First-principles data

compound, symmetry, case, functional, remark, result, lab value
KLiSeO₄, Imm2, -, GGA-PBEsol, doubtful, hole effective mass mh* harmonically averaged over directions 2.288 m_0, -
MnFe₆Ni₇, P4/mmm, -, r²SCAN, -, electronic DOS in a window of about ±0.4 eV centered on the Fermi energy 0.576 states/eV per atom; spin polarisation near the Fermi level -47.19 %; maximum spin magnetic moment on a single atom 3.425 μB, -
YAlGe, I4/mmm, "neutral point defect Ge_Al, 30-atom cell", mTASK, -, electronic DOS in a window of about ±0.4 eV centered on the Fermi energy 0.324 states/eV per atom, -
Y3NiSn5, P-62m, "(10-10) surface, 6.6 Å film", HSE, doubtful: it includes the strain energy of another functional's geometry, surface energy σ 0.6 J/m2, -
manganese metagermanate (MnGeO₃), C2/c, "(001)-oriented surface, 5.2 Å film", HISS, not the ground state, maximum spin magnetic moment on a single atom 4.245 μB, -
Ga7Al3, C2/m, "(110) surface, 7.7 Å film", GGA-PBEsol, -, electronic DOS in a window of about ±0.2 eV centered on the Fermi energy 0.359 states/eV per atom, -
Au₂Cu₃(0001) slab, R3̄m, 10.7 Å film, HSE12, doubtful: it includes the strain energy of another functional's geometry, surface energy σ 1.2 J/m2, Cu0.6Au0.4 (alloy): mean surface energy = 0.93 J/m² (1123 K)
Pt₃In₂, P6₃/mmc, "point defect Sn_In (site 1 of 3), 1 in 16", r²SCAN, -, electronic DOS in a window of about ±0.4 eV centered on the Fermi energy 0.210 states/eV per atom, -
Rb₂CdO₂(010) slab, Pbcn, 9.5 Å film, r²SCAN, -, mean NN distance 2.388 Å; film thickness (nucleus to nucleus) 7.254 Å; closest atom–atom distance 2.175 Å, -
MnNiN₂, I4̄2d, "point defect Zn_Ni, 1 in 8", MACE-MPA-0 (machine-learned potential), -, substitutional energy 0.1 eV, -
1T-platinum disulfide, -, -, r²SCAN+D3(BJ), -, length of lattice vector a 3.552 Å; lattice parameter c 5.088 Å; mass per unit volume 7.743 g cm⁻³; mean NN distance 2.387 Å; mean Pt–neighbor distance (6 nearest neighbors) 2.387 Å, "a = 3.544, c = 5.029 Å (CdI2 type), density = 7.85 g/cm³ (300 K)"
Y₆As₂SbBi₃, P1̄, "neutral point defect Sb_As, 36-atom cell", HSE, -, electronic DOS in a window of about ±0.4 eV centered on the Fermi energy 0.110 states/eV per atom, -